Within r2SCAN+rVV10, Cs2HgInBi2 in Ibam is found to have an energy of formation of -0.43 eV/atom. the zirconium copper silicide ZrCu$_{4}$Si$_{2}$ in P4$_{2}$/mnm was studied in DFT-r2SCAN, where its net moment equals 0.00 μB/atom.